Calculated properties

α-Si3N4 (P31c), In on Si's site, on the 6c site with 4 N neighbours at a mean 1.74 Å by DD-RSH-CAM (remark: the carriers may be the host's own; a charge may not be stable; this method missed its lab check) → highest thermodynamically stable charge state 1 e, lowest stable defect charge state -3 e
clean Mo(110) surface, tetrakis(dimethylamido)hafnium adsorbed on a full inhibitor layer of trimethoxy(propyl)silane (bound by Si(nPr)(OMe)3 → SiC5H13O2* + CH2O* + ½ H2; 2.0 per nm²), less one molecule per cell,, A = 1.54 nm² per cell by transition-state theory on r2SCAN+rVV10 (remark: not checked against measurements; with estimated vibrations) → log10 of the rate constant for non-dissociative desorption in s⁻¹ at 150 °C 10.7
fluorinated monoclinic HfO2(001), with 7.6 bridging F per nm², F atom (bonded to Hf of the surface) of reacted HF (split into F (on Hf) and H (on O)), coverage 0.95 per nm² by r2SCAN ΔSCF on r2SCAN+rVV10 geometries (remark: not checked against measurements; one of several forms of this termination; the surface is metastable, as it has a lower form; other products may be lower) → F 1s XPS chemical shift referenced to the F atom bonded to H in the free HF molecule -4.46 eV, ΔBE_initial(F 1s) vs. F bonded to H in HF(g) -0.94 eV, final-state term of ΔBE(F 1s) vs. gas-phase HF (reference F bonded to H) -3.52 eV
amorphous oxide with a metal composition of In:Ga:Zn = 1:3:6, O atom (bonded to 4 Zn; 3.71 Å from the defect) at an O vacancy holding one H (charge +1; as H on metal; the missing O was bonded to 2 Ga and 2 Zn; nearest metals Ga at 1.9 Å, Zn at 2.1 Å, Zn at 2.5 Å, Ga at 3.0 Å and Zn at 3.1 Å) by r2SCAN (remark: not checked against measurements; a learned potential made the glass; without the cell's charged background, about 0.2 eV higher per unit of positive charge; with the core hole its sign may differ) → initial-state ΔBE(O 1s) vs. the O mean in the defect-free film -0.05 eV, O 1s binding energy shift without final-state effects, relative to the same atom in the absence of the defect -0.21 eV
NiSi2 (Fm-3m), randomly placed interstitial O atoms, 5.8 per 100 lattice sites by PBEsol (remark: not fully relaxed) → N(E_F) 0.29 states/(eV atom)
free pair of neutral tellurium and lanthanum atoms, lowest state found, classical two-body scattering using the repulsive portion of V(R), COM collision energy by scalar-relativistic CCSD(T) (remark: not checked against measurements; less sure, as one determinant describes the pair poorly) → momentum-transport cross section for collisions at 100 eV 6.51 Å², momentum-transport cross section for collisions at 300 eV 3.99 Å², momentum-transport cross section for collisions at 1000 eV 2.17 Å², momentum-transport cross section for collisions at 3000 eV 1.15 Å²
gas-phase oxidative addition Mo(CH2CHCH2)Cp(CO) + H2O → MoH(CH2CHCH2)Cp(OH)(CO) by transition-state theory with Eckart tunneling on r2SCAN-D4//ωB97X-D3(BJ) (remark: the same calculation in ωB97M-V missed its lab check on rates; part of the path wasn't followed, so the barrier may be higher; may be far slower at low pressure) → decadic logarithm of the reaction rate constant in cm³ per molecule per second at 100 °C in the high-pressure limit -14.6, decadic logarithm of the reaction rate constant in cm³ per molecule per second at 200 °C in the high-pressure limit -14.5, decadic logarithm of the reaction rate constant in cm³ per molecule per second at 300 °C in the high-pressure limit -14.3, decadic logarithm of the reaction rate constant in cm³ per molecule per second at 400 °C in the high-pressure limit -14.2
C (Fd-3m), interstitial Au, in the lowest form on its migration path by r2SCAN (remark: this method missed its lab check) → minimum principal component of the elastic dipole tensor, charge state +1, Fermi level at the valence band maximum (positive for expansion) 51.3 eV, middle eigenvalue of the elastic dipole tensor, charge state +1, E_F at the valence band maximum (positive for lattice expansion) 61.3 eV, highest principal component of the elastic dipole tensor, P_max (charge state +1, Fermi level at the valence band maximum, positive for expansion of the host) 104.8 eV
otherwise H-covered 4H-SiC(000-1) with bilayer steps, reaction CH3* + H* → CH2* + H2(g) (elimination from an adsorbed fragment; the group's H leaves with the other site's H, and its C atom bonds to that site) at two neighbouring atoms of a step's edge (Si-CH3 and Si-H), 2.62 nm² cell by ωB97M-V//r2SCAN+rVV10 (remark: not checked against measurements) → ΔE to the non-interacting products (reaction energy) 2.85 eV, E_rxn, adsorbed final state, no desorption 2.78 eV, E_des of the gaseous product 0.07 eV
gas-phase dissociative ionization e⁻ + ZrF4(thf) → ZrF4⁺ + THF + 2 e⁻, thf: tetrahydrofuran by r2SCAN-D4//ωB97X-D3(BJ) (remark: not checked against measurements) → thermochemical threshold at 0 K 14.43 eV
PH* → H* + P* on the Si-terminated PtSi(011) surface (b < a < c setting) by harmonic transition-state theory on r2SCAN+rVV10//rev-vdW-DF2 (remark: the same calculation in rev-vdW-DF2 missed its lab check on barriers) → log10(k_1/s⁻¹), forward step, T = 200 °C 7.1, log10(k_1/s⁻¹), forward step, T = 300 °C 8.1, log10(k_1/s⁻¹), forward step, T = 400 °C 8.8, log₁₀(k_−1/s⁻¹), reverse step, per site with θ = 1 for each reacting adsorbate, T = 300 °C 5.7
the gas-phase ion-pair formation e⁻ + SiHClI2 → SiHI2⁺ + Cl⁻ + e⁻ by B2GP-PLYP-D3(BJ)//ωB97X-D3(BJ) (remark: not checked against measurements) → thermochemical threshold at 0 K 8.20 eV